Simulation summary

According to rev-vdW-DF2//r²SCAN+rVV10, the etch step (*O)SiF3 + CH2F2(g) → *OCH2F + SiF4(g) (CH2F2 breaking the last Si-O back bond; once the site has reacted with 2 HF) on α-cristobalite SiO2(101) with 4.9 single silanols per nm² (1.63 nm² cell) (remark: not checked against measurements) has an adsorption energy E$_{ads}$ before reaction (negative = exothermic) of -0.36 eV, a reaction energy from separated reactants to separated products of -0.07 eV, a ΔE on going from isolated reactants to isolated products at the preferred site among those tested of -0.18 eV, a ΔE (separated reactants → adsorbed products) of -0.46 eV and a desorption energy of the gas-phase product of 0.39 eV.
According to HSE06-D3(BJ)//r²SCAN+rVV10, the reaction SiHCl3(g) + H* → SiHCl2* + HCl(g) (exchange with a surface group; the two bonds swap partners) at a surface Ge atom next to Ge on Si(001) surface with a 2×1 surface unit cell and H termination (periodic surface cell, 2.36 nm²) (remark: not checked against measurements) has an E$_{ads}$ before reaction (negative = bound) of -0.46 eV, a reaction energy from separated reactants to separated products of 0.22 eV, a ΔE$_{rxn}$ from the separated reactants to the adsorbed products, prior to desorption of 0.04 eV and a desorption energy of the gaseous product of 0.19 eV.
At the r²SCAN+rVV10 level, the ligand transfer O* + CCl4 → O-CCl3* + Cl*, which hands Cl to a top Al atom (originally bonded to 3 O) on bare α-Al2O3(0001) (1.37 nm² cell) (remark: not checked against measurements) shows an E$_{ads}$ before reaction (negative = bound) of -0.74 eV.
At the ωB97M-V//r²SCAN+rVV10 with a CCSD(T) cluster correction level, the reaction Si-H* + AlMe3 → Si-AlMe2* + CH4 (ligand exchange on a hydrogen-ended surface) on Si(100)-(2×1) with H-Si-Si-H surface dimers (periodic surface cell, 1.18 nm²) (remark: not checked against measurements) shows an E$_{ads}$ before reaction (negative = bound) of -0.54 eV, a reaction energy from separated reactants to separated products of -0.73 eV, a ΔE$_{rxn}$ from the separated reactants to the adsorbed products, prior to desorption of -0.94 eV and a desorption energy of the gaseous product of 0.21 eV.
At the RPBE//r²SCAN+rVV10 level, the reaction MoO2Cl2 → MoO2Cl* + Cl* (dissociative adsorption) on bare rutile TiO2(110) (periodic surface cell, 1.15 nm²) (remark: not checked against measurements; sensitive to the slab's thickness) shows an E$_{ads}$ before reaction (negative = bound) of 0.02 eV, a reaction energy relative to the separated reactants of -0.34 eV and a product energy referenced to the separated reactants, at the energetically preferred site found of -0.18 eV.
At the HSE06-D3(BJ)//r²SCAN+rVV10 level, the reaction N-HfCl2(NH2)* + NH3 → N-HfCl(NH2)2* + HCl (co-reactant's ligand exchange; following N-H* + HfCl4 → N-HfCl3* + HCl and then N-HfCl3* + NH3 → N-HfCl2(NH2)* + HCl; the grafted Hf is bonded to one N and three NH2 of the surface) on (0001) surface of β-Si$_3$N$_4$ covered by 6.0 NH$_2$ and 6.0 NH per nm² (periodic surface cell, 1.50 nm²) (remark: not checked against measurements) shows an E$_{ads}$ before reaction (negative = bound) of -0.46 eV, a reaction energy from separated reactants to separated products of 1.37 eV, a ΔE$_{rxn}$ from the separated reactants to the adsorbed products, prior to desorption of -0.45 eV and a desorption energy of the gaseous product of 1.81 eV.
According to r²SCAN+rVV10, the reaction Ge-H* + Hf(NMe2)4 → Ge-Hf(NMe2)3* + HNMe2 (ligand exchange on a hydrogen-ended surface) on Ge(111) surface with every top-layer Ge atom singly H-terminated (periodic surface cell, 1.25 nm²) (remark: not checked against measurements) has an E$_{ads}$ before reaction (negative = bound) of -0.61 eV, a reaction energy from separated reactants to separated products of -0.42 eV, a ΔE$_{rxn}$ from the separated reactants to the adsorbed products, prior to desorption of -0.85 eV and a desorption energy of the gaseous product of 0.43 eV.
At the r²SCAN+rVV10 level, the etch step *HfF2 + HF(g) → *HfF2-F + H (on 1 O) (HF splitting its H-F bond; once the site has reacted with 2 HF) on bare m-HfO$_2$(001) surface (1.06 nm^2 surface supercell) (remark: not checked against measurements; the surface is metastable, as it has a lower form) shows an E$_{ads}$ before reaction (negative = bound) of -0.64 eV.
At the ωB97M-V//r²SCAN+rVV10 level, the reaction Al(CH3)3(g) → Al(CH3)2* + CH3* (dissociative adsorption; Al(CH3)2 goes to the N atom and CH3 to the Ga atom) at two bonded surface atoms (bare Ga and bare N) on clean GaN(11-20) (1.14 nm² cell) (remark: not checked against measurements) shows an E$_{ads}$ before reaction (negative = bound) of -2.77 eV and a product energy referenced to the separated reactants, at the energetically preferred site found of -2.57 eV.
At the HSE06-D3(BJ)//r²SCAN+rVV10 level, the reaction SiCl2(g) + CH3* → CH2(SiHCl2)* (insertion in a surface bond) at a surface Si atom on otherwise H-covered 4H-SiC(0001) (neighbouring Si atom carrying H, lateral cell area 0.98 nm²) (remark: not checked against measurements) shows an E$_{ads}$ before reaction (negative = bound) of -0.56 eV and a reaction energy relative to the separated reactants of -1.73 eV.
At the rev-vdW-DF2//r²SCAN+rVV10 level, the ligand transfer F* + SiHCl(CH3)2 → H* + SiFCl(CH3)2, which hands H to a top Ga atom (originally bonded to 3 F and 2 O) on F-terminated β-Ga$_2$O$_3$(010) (11.6 F/nm²) (1.37 nm^2 surface supercell) (remark: not checked against measurements; the surface is metastable, as it has a lower form) shows an E$_{ads}$ before reaction (negative = bound) of -0.86 eV, a reaction energy from the separated reactants to the separated products of -0.61 eV, a ΔE$_{rxn}$ (separated reactants → adsorbed products, before desorption) of -1.35 eV and a product desorption energy of 0.74 eV.
According to ωB97M-V//r²SCAN+rVV10, the etch step *Zr + *OH + HBr(g) → *Zr-Br + H2O(g) (HBr turning OH into H2O; once the site has reacted with 1 HBr) on bare monoclinic ZrO2(-111) (1.33 nm² cell) (remark: not checked against measurements) has an E$_{ads}$ before reaction (negative = bound) of -0.45 eV, a reaction energy from the separated reactants to the separated products of -0.33 eV, a ΔE$_{rxn}$ (separated reactants → adsorbed products, before desorption) of -0.80 eV and a product desorption energy of 0.47 eV.